First-principles data

Q: What does ωB97M-V without VV10//ωB97X-D3(BJ) give for gaseous ZnCl(O2CH) (name: chloro(formato)zinc) (remark: not checked against measurements)?
A: The α_iso (static, electronic) is 7.90 Å^3.

Task: estimate the DFT-LDA result for orthorhombic Pca2_1 ZrO2 doped with Ge on 3.12% of the cation sites, with uncompensated vacancies on 1.56% of the O sites (mechanically free, single Zr31GeO63 SQS, monodomain, long axis as 1, polarization as 3, sign of P taken from the fluorite reference) (remark: not checked against measurements).
Answer: e33 -1.80 C/m2, e31 -1.18 C/m2, e32 -1.78 C/m2, e15 -0.36 C/m2 and e24 0.76 C/m2

Task: estimate the PBE0-D3(BJ)//ωB97X-D3(BJ) result for an intermediate in the gas-phase ligand metathesis AlCl3 + AlH3 → AlHCl2 + AlH2Cl (spin multiplicity 1, containing both the breaking and the forming bonds) (remark: not checked against measurements).
Answer: relative enthalpy at 298 K (vs. separated reactants) -143.0 kJ mol⁻¹

Q: What does scalar-relativistic CCSD(T) give for a pair of neutral Ni and Pt atoms in vacuum (state: lowest found, energy reference: free atoms) (remark: not checked against measurements; lacks spin-orbit coupling, which matters here)?
A: The interaction energy at a separation of 1 Å is 154.8 eV, the interaction energy at a separation of 1.1 Å is 94.82 eV, the interaction energy at a separation of 1.2 Å is 58.21 eV, the interaction energy at a separation of 1.3 Å is 35.52 eV, the interaction energy at a separation of 1.4 Å is 21.23 eV and the interaction energy at a separation of 1.6 Å is 6.152 eV.

Task: estimate the PBE0-D3(BJ)//ωB97X-D3(BJ) result for the gas-phase protolysis Ir(EtCp)(cod) + HCl → Ir(cod)Cl + EtCpH (EtCpH: 1-ethylcyclopentadiene, cod: 1,5-cyclooctadiene) (remark: the same calculation in ωB97M-V missed its lab check on transition metals' reaction enthalpies).
Answer: enthalpy of reaction at 298 K 105.0 kJ mol⁻¹

Q: What does LAK on r2SCAN geometries give for a Zn atom (bonded to 4 O at 1.90 to 2.01 Å) in In-Ga-Zn oxide (amorphous, 2:1:2 metal atomic ratio) (quenched sample no. 1, free of defects) (remark: such values missed their lab check; a learned potential made the glass)?
A: The C_Q(⁶⁷Zn) is -22.0 MHz.

Q: What does PBEsol ΔSCF on HSE06 geometries give for a Ga atom (bonded to 3 As at 2.38 to 2.45 Å; 3.1 Å from the defect's centre; 3.1 Å into the In0.5Ga0.5As from the interface) at an As vacancy (charge +1; 4.8 Å into the In0.5Ga0.5As from the interface) in a stack of overlayer of Al2O3 on (001)-oriented In0.5Ga0.5As terminated by cations (remark: atoms' shifts narrowly missed their lab check; one small model of the interface; the alloy is an ordered stand-in)?
A: The defect-induced shift in the Ga 2p binding energy of the same atom is 0.52 eV, the initial-state Ga 2p binding energy shift relative to the same atom in the defect-free structure is 0.62 eV and the contribution of final-state screening to the gallium 2p XPS shift compared with the same atom without the defect is -0.10 eV.

Q: What does transition-state theory on PBEsol give for a single Rh adatom at an Al-substituted B-type step of Rh(111), with every second edge atom replaced by Al (remark: the same calculation in r2SCAN+rVV10 missed its lab check on barriers; the adatom is metastable, as it's lower once it enters or rearranges the surface; the added element's arrangement is assumed; the prefactor is assumed, and may be tenfold off)?
A: The exchange rate per path for step descent at 25 °C is 1.2e+10 s⁻¹ and the exchange rate per path for step descent at 100 °C is 3.5e+10 s⁻¹.

Task: estimate the r2SCAN+rVV10 result for Ga(NMe2)3 adsorbed on hydroxylated bixbyite In2O3(111), with 3.4 bridging OH per nm² (coverage 0.56 per nm², intact) (remark: a bond of the surface opens).
Answer: total Bader charge summed over the adsorbate atoms, net of nuclear charge 0.12 e and adsorbate-induced shift of the vacuum level -0.09 eV

Task: estimate the r2SCAN (VASP) result for Y on In's site at the intrinsic stacking fault on (111) in InP [F-43m] (charge 0) (remark: not checked against measurements).
Answer: E_seg at the site nearest the fault plane, negative for binding -0.096 eV and change in the fault energy per 1% of sites (of the In sites, estimated for a dilute random solution) -1.9 mJ/m²

Q: What does r2SCAN on HSE06 geometries give for F on O's site next to a vacancy of O in monoclinic ZrO2 [P21/c] (charge 0, spin 1/2, on the O site with 4 Zr at a mean 2.21 Å and the O site with 3 Zr at a mean 2.09 Å, about C1 symmetry, nucleus: Zr with 6 O at 2.06 to 2.26 Å, 3.34 Å from the atom with the most spin)?
A: The local spin population from Voronoi analysis is 0.082 electrons.

Task: estimate the r2SCAN ΔSCF result for an O atom (of a hydroxyl; neighbours Ga at 1.85 Å (which has 4 O), In at 2.14 Å (3 O); H at 0.992 Å; 0.99 Å from the defect) at interstitial H (charge -1; as a hydroxyl; nearest metals Ga at 2.3 Å, In at 2.5 Å, In at 2.8 Å, In at 3.1 Å and In at 3.4 Å) in amorphous In-Ga oxide (In:Ga = 1:1) (remark: a learned potential made the glass; metals trap two of the electrons, and in HSE06 such forms are almost never as stable as charge +1; includes a lasting rearrangement of the glass; without the cell's charged background, about 0.2 eV higher per unit of positive charge).
Answer: O 1s chemical shift in binding energy, referenced to the average of all O sites in the defect-free film 0.91 eV

Task: estimate the GGA-PBEsol result for Ru3 cluster adsorbed on clean RuO2(110) (unreacted adsorbed state) (remark: the same calculation in r2SCAN+rVV10 missed its lab check; rests on an intact structure that is metastable against reacting with the surface; the slab's magnetism may be an artefact; the heaped form may be barely stable, or a saddle).
Answer: energy of the heaped or upright form less the flat-lying form 1.05 eV

Q: What does GGA-PBEsol give for the Σ7 (321)[-111] symmetric tilt grain boundary in fluorite CoSi2 (remark: not checked against measurements; may include another fault beside the boundary; a lower structure may exist)?
A: The W_sep is 2.72 J m⁻².

Q: What does LAK on r2SCAN geometries give for a Ga atom (neighbours O at 1.83, 1.86 and 1.96 Å; H at 1.55 Å; nearest metal Ga at 3.06 Å; 1.55 Å from the defect) at an O vacancy holding one H (charge -1; as H on metal; the missing O was bonded to 2 Ga and 1 Zn; nearest metals Ga at 2.0 Å, Ga at 2.2 Å, In at 2.6 Å, Zn at 2.6 Å and Ga at 3.3 Å) in amorphous InGaZnO4 of low density (5.24 g/cm³) (remark: such values missed their lab check; a learned potential made the glass; it may ionize in a larger cell; metals trap two of the electrons, and in HSE06 such forms are almost never as stable as charge +1)?
A: The NQCC C_Q for Ga-71 is -25.6 MHz and the asymmetry parameter of the nuclear quadrupole interaction is 0.75.

Task: estimate the B3LYP-D4/C-PCM with 12 explicit outer waters result for [GeCl5(H2O)]- in aqueous media (octahedral structure, 2S + 1 = 1).
Answer: ⟨d(Ge–Cl)⟩ 2.321 Å, mean Ge–O(water) bond distance 1.998 Å, nHB donated to outer-shell waters 2 and nHB accepted from outer-shell waters 5

Task: estimate the DD-PBE0 on HSE06 geometries result for interstitial N in HfZrO4 [Pc] (polar orthorhombic phase, Hf and Zr in alternate (001) planes, charge +2, spin 1/2, about C1 symmetry, nucleus: Zr with 6 O at 2.06 to 2.25 Å and 1 N at 2.16 Å, 2.16 Å from the atom with the most spin).
Answer: ⁹¹Zr nuclear quadrupole coupling constant (NQCC) -40.0 MHz and local spin population from Voronoi analysis -0.003 electrons

Task: estimate the scalar-relativistic r2SCAN result for a pair of neutral Cr and Os atoms in vacuum (lowest-lying state found, central collision (b = 0), energy in the centre-of-mass frame) (remark: not checked against measurements).
Answer: turning-point distance for a collision energy of 300 eV 0.844 Å, turning-point distance for a collision energy of 1000 eV 0.636 Å and turning-point distance for a collision energy of 3000 eV 0.4587 Å

Task: estimate the HSE06-D3(BJ)//r2SCAN+rVV10 result for the reaction O-H* + ZnEt2 → O-ZnEt* + C2H6 (first ligand exchange) on hydroxylated anatase TiO2(001) surface with a terminal OH density of 4.7 nm⁻² (slab model with a 1.28 nm² lateral cell) (remark: not checked against measurements).
Answer: reactant adsorption energy (negative if bound) -0.76 eV, energy of the separated products relative to the separated reactants -1.82 eV, pre-desorption reaction energy, from separated reactants to adsorbed products -2.06 eV and E_des (product) 0.24 eV

Task: estimate the GGA-PBEsol result for CaCu5-type SrCu5 [No. 191] (remark: not checked against measurements).
Answer: product of bulk resistivity and electron mean free path for current along a, with constant mean free path 12.7 ×10⁻¹⁶ Ω m², ρλ along the c axis at constant λ 7.24 ×10⁻¹⁶ Ω m² and direction-averaged ρ₀λ product (constant mean free path approximation) 10.2 ×10⁻¹⁶ Ω m²

Task: estimate the r2SCAN+rVV10 result for Mo(NMe2)4 adsorbed on α-cristobalite SiO2(101) with 2.4 OSiMe3 and 2.4 OH per nm² (undissociated, 0.61 molecules/nm²) (remark: not checked against measurements; one of several forms of this termination).
Answer: E_slab+ads − E_slab − E_ads,free -0.62 eV

Q: What does CCSD(T)//PBE0-D3(BJ) give for the gas-phase reaction SnH3(NMe2) → SnH2(NMe2) + H?
A: The DH_298 (bond dissociation enthalpy) is 300.6 kJ mol⁻¹.

Q: What does binary-encounter-Bethe (BEB) theory on Hartree-Fock orbitals with an ωB97M-V threshold give for gaseous SnHMe3 (name: hydridotrimethyltin) (remark: not checked against measurements)?
A: The electron-impact TICS at 70 eV is 13.6 Å², the electron-impact TICS at 100 eV is 12.9 Å², the electron-impact TICS at 200 eV is 9.87 Å², the electron-impact TICS at 500 eV is 5.61 Å² and the electron-impact TICS at 1000 eV is 3.35 Å².

Q: What does r2SCAN + Landauer transport give for P at the Σ9 (221)[1-10] symmetric tilt grain boundary in fcc Cu (substituting for Cu, 2.61 solute atoms per nm²) (remark: this method missed its lab check on pure metals' clean boundaries; may not be converged)?
A: The solute-induced increase in specific grain boundary resistance is 0.158 fΩ m², the area-specific resistance is 0.408 fΩ m², the mean reflection coefficient for electrons is 31.7 % and the areal Landauer conductance is 0.7775 ×10¹⁵ S/m².

Task: estimate the PBEsol on r2SCAN+rVV10 geometries result for a free-standing (111) film of 5 cation layers cut from polar orthorhombic (Pca21) HfO2 (polar axis c, bare) (remark: not checked against measurements).
Answer: parent bulk phase energy with the monoclinic (P21/c) bulk set to zero 60.0 meV per cation and vacuum level offset ΔE_vac (positive polar face minus negative polar face) -2.02 eV

Task: estimate the r2SCAN+rVV10 result for the reaction H2O(g) → OH* + H* (dissociative adsorption) at the two atoms of one dimer (bare Si and bare Si) on Si(001) 2x1 (rest of the surface covered with Cl) (simulation box cross-sectional area: 2.36 nm2) (remark: this method missed its lab check on barriers).
Answer: activation energy Ea measured from the adsorbed state 0.42 eV, transition-state energy relative to the separated reactants -0.80 eV and reverse activation energy 2.14 eV

Task: estimate the LAK with a full core hole on r2SCAN geometries result for an O atom (neighbours In at 2.05 Å (which has 5 O), In at 2.11 Å (6 O), In at 2.22 Å (6 O)) in In-Ga-Zn oxide (amorphous, 4:1:1 metal atomic ratio) (melt-quench model no. 2, without defects, 1 eV smearing, energy calibration from the experimental ZnO peak position) (remark: not checked against measurements; a learned potential made the glass).
Answer: oxygen K-edge photoabsorption cross section at peak 1 of 3 0.89 Mb, cross section at the 2nd of 3 maxima in the O K-edge NEXAFS 0.73 Mb and σ_abs at the 3rd of 3 O K-edge peaks 0.34 Mb

Q: What does LAK on r2SCAN geometries give for Si3Ge (P-4m2) with B on 1.56% of the Ge sites (1.9×10²⁰ cm⁻³) (ordered alloy, periodic array of neutral dopants, at the undoped r2SCAN lattice, no spin-orbit coupling) (remark: not checked against measurements)?
A: The hole Fermi energy Ev − EF of the undoped host at equal hole density in the rigid-band approximation is 0.120 eV and the DOS at the Fermi level in the rigid-band approximation (undoped host, same hole density) is 2.6e+21 per eV per cm³.

Q: What does PBEsol ΔSCF on HSE06 geometries give for an O atom (bonded to 2 Hf at 2.11 to 2.27 Å and 2 Zr at 2.15 to 2.22 Å; 2.5 Å from the defect's centre; 5.0 Å into the orthorhombic Hf0.5Zr0.5O2 from the interface) at an O vacancy (charge 0; 5.7 Å into the orthorhombic Hf0.5Zr0.5O2 from the interface) in a stack of orthorhombic-phase (100) Hf0.5Zr0.5O2 on top of a-SiO2 (remark: atoms' shifts narrowly missed their lab check; one small model of the interface; the alloy is an ordered stand-in)?
A: The defect-induced shift in the O 1s binding energy of the same atom is 0.06 eV, the initial-state O 1s binding energy shift relative to the same atom in the defect-free structure is 0.14 eV and the contribution of final-state screening to the oxygen 1s XPS shift compared with the same atom without the defect is -0.08 eV.

Task: estimate the scalar-relativistic PBE0 result for an isolated pair of neutral Cd atoms (lowest electronic state found, relative to the separate atoms) (remark: not checked against measurements).
Answer: interaction energy at a separation of 2.4 Å 0.988 eV, interaction energy at a separation of 2.6 Å 0.430 eV, interaction energy at a separation of 2.8 Å 0.161 eV and interaction energy at a separation of 3 Å 0.033 eV

Task: estimate the harmonic transition-state theory on RPBE//rev-vdW-DF2 result for the reaction Cu(iPr-amd)* → Cu* + iPr-amd* on Al-terminated θ-CuAl2(001) precovered with 6.6 CH3 per nm² (1.83 nm² cell, iPr-amd: N,N'-diisopropylacetamidinate) (remark: the surface itself rearranges; the layer rearranges into a higher form than its reference, and a lower one may exist; may be too fast, as any rise to the separated fragments isn't counted).
Answer: log10 of the forward rate coefficient in s⁻¹ at 200 °C -0.6, log10 of the forward rate coefficient in s⁻¹ at 300 °C 1.7, log10 of the forward rate coefficient in s⁻¹ at 400 °C 3.4 and log10 of the reactive uptake coefficient at 300 °C, excluding site blocking by the layer -18.1

Task: estimate the scalar-relativistic Hartree-Fock result for a pair of neutral P and Hf atoms in vacuum (state: lowest found, energy reference: free atoms) (remark: not checked against measurements; lacks spin-orbit coupling, which matters here).
Answer: interaction energy at a separation of 1.5 Å 15.13 eV, interaction energy at a separation of 1.6 Å 9.470 eV, interaction energy at a separation of 1.8 Å 2.661 eV and interaction energy at a separation of 2 Å -0.107 eV